Calculated properties

1. hexagonal Mn3Ge [P63/mmc]: DFT-r2SCAN noncollinear (NCL) energy gain ΔE vs. the lowest collinear (CL) state 113.2 meV per magnetic atom, non-collinear energy gain ΔE at fixed cell and atomic positions 117.4 meV per magnetic atom, energy gain of noncoplanar order over the lowest coplanar or collinear state 0.0 meV per magnetic atom, stabilisation energy of the lowest-energy order found (collinear or non-collinear) with respect to the candidate's own magnetic order 113.2 meV per magnetic atom, angle between moments on the nearest non-collinearly aligned neighbours 120 degrees, net magnetic moment per magnetic atom with unconstrained spin directions 0.00 μB
2. CsK₂Fe₈Te₈ [#71]: DFT-r2SCAN noncollinear (NCL) energy gain ΔE vs. the lowest collinear (CL) state 0.0 meV per magnetic atom, non-collinear energy gain ΔE at fixed cell and atomic positions 0.0 meV per magnetic atom, energy gain of noncoplanar order over the lowest coplanar or collinear state 0.0 meV per magnetic atom, stabilisation energy of the lowest-energy order found (collinear or non-collinear) with respect to the candidate's own magnetic order 0.0 meV per magnetic atom, net magnetic moment per magnetic atom with unconstrained spin directions 0.00 μB, magnetization allowing for noncollinear spins 0.00 T
3. CdMnFe4O8 [F-43m]: r2SCAN+U noncollinear (NCL) energy gain ΔE vs. the lowest collinear (CL) state 0.0 meV per magnetic atom, non-collinear energy gain ΔE at fixed cell and atomic positions 0.0 meV per magnetic atom, energy gain of noncoplanar order over the lowest coplanar or collinear state 0.0 meV per magnetic atom, stabilisation energy of the lowest-energy order found (collinear or non-collinear) with respect to the candidate's own magnetic order 0.0 meV per magnetic atom, net magnetic moment per magnetic atom with unconstrained spin directions 3.00 μB, magnetization allowing for noncollinear spins 1.08 T
4. VO [P63/mmc]: r2SCAN+U noncollinear (NCL) energy gain ΔE vs. the lowest collinear (CL) state 0.0 meV per magnetic atom, non-collinear energy gain ΔE at fixed cell and atomic positions 25.5 meV per magnetic atom, energy gain of noncoplanar order over the lowest coplanar or collinear state 0.0 meV per magnetic atom, stabilisation energy of the lowest-energy order found (collinear or non-collinear) with respect to the candidate's own magnetic order 0.0 meV per magnetic atom, net magnetic moment per magnetic atom with unconstrained spin directions 0.00 μB, magnetization allowing for noncollinear spins 0.00 T